DFT results

Crystal  Space group  Method  Calculated energy gap [eV]
monoclinic MnAg<sub>3</sub>Cl<sub>6</sub>  P2<sub>1</sub>/c  HSE06  0.29
triclinic C<sub>16</sub>H<sub>10</sub>Br<sub>2</sub>F<sub>4</sub>N<sub>2</sub>  P-1  HSE06  3.80
triclinic C<sub>9</sub>H<sub>10</sub>N<sub>2</sub>O<sub>4</sub>  P-1  HSE06  2.99
monoclinic Fe<sub>2</sub>EuCl<sub>8</sub>  P2/c  HSE06  1.18